Simulation summary

Hf$_{5}$Co$_{4}$Pt (P4/mmm, tetragonal); r2SCAN + SOC; magnetic anisotropy constant K: 0.42 MJ/m³; magnetocrystalline anisotropy energy: 0.11 meV per magnetic atom
AgCuF$_{3}$ (Imma, orthorhombic); HSE06; theoretical band gap: 2.9 eV
MgIn2SnAs4 (I-42m), As vacancy; HSE06 (remark: further charges may be stable); ε(+/−) − E$_{v}$: 0.85 eV; E$_{c}$ − ε(+/−): 0.06 eV
In$_{5}$Ga$_{2}$Sn (P$\bar{1}$, triclinic); r2SCAN; energy above the convex hull: 74 meV atom⁻¹
Cu$_{2}$CdSnTe$_{3}$S (Cm, monoclinic); r2SCAN+rVV10; rms displacement u$_{rms}$ of Cu along [100] at T = 298 K: 0.138 Å; b-axis RMS displacement of Cu at 298 K: 0.138 Å; rms vibrational amplitude of copper in the c direction at 298 K: 0.141 Å; rms displacement u$_{rms}$ of Cd along [100] at T = 298 K: 0.134 Å; b-axis RMS displacement of Cd at 298 K: 0.136 Å; rms vibrational amplitude of cadmium in the c direction at 298 K: 0.135 Å
MgVCo$_{2}$ (P4/mmm, tetragonal); r2SCAN + SOC; orbital moment per Co atom (M ∥ a): 0.047 μ_B
double perovskite Ca$_{3}$TeO$_{6}$, Ca interstitial, growth conditions most conducive to defect formation; r2SCAN with HSE06 band edges (remark: further charges may be stable); defect formation energy of the +2 charge state for E$_{F}$ at the valence band edge: -1.33 eV
m-ZrO$_{2}$, Sr atom occupying a Zr lattice site neighboring a N atom occupying an O lattice site; r2SCAN; ΔE relative to the closest pair (lowest found, q = -3, d = 4.63 Å): -0.34 eV; ΔE relative to the closest pair (lowest found, q = -3, d = 4.94 Å): -0.42 eV
NbAs(001) on a ScB$_{2}$(10$\bar{1}$1) substrate; r2SCAN+rVV10 (remark: the work of separation and contact potential missed their lab checks); work per unit area to separate the interface into two free surfaces: 1.75 J m-2; work function of NbAs minus that of ScB$_{2}$: 0.59 eV
AsSbSe glass (atomic ratio As:Sb:Se = 11:10:79); r2SCAN; static dielectric constant: 10.242
Mg$_{3}$WO$_{6}$ (R$\bar{3}$, rhombohedral), Nb atom occupying a W lattice site, 3a site (0, 0, 0), most favorable growth conditions for the defect; r2SCAN with HSE06 band edges; defect formation energy of the 0 charge state for E$_{F}$ at the valence band edge: 1.78 eV; defect formation energy of the -1 charge state for E$_{F}$ at the valence band edge: 3.06 eV
CdO (P3m1, trigonal), p-type transport; HSE06 + SOC; Seebeck coefficient at 900 K and a carrier concentration of 1e+18 cm⁻³: 635 uV/K; Seebeck coefficient at 900 K and a carrier concentration of 1e+19 cm⁻³: 586 uV/K; Seebeck coefficient at 900 K and a carrier concentration of 1e+20 cm⁻³: 391 uV/K; Seebeck coefficient at 900 K and a carrier concentration of 1e+21 cm⁻³: 207 uV/K